Calculated properties

Q: What does r2SCAN+rVV10 give for Sc5BiSb4 [I4/m]?
A: The magnetic moment is 0.00 μ_B/atom.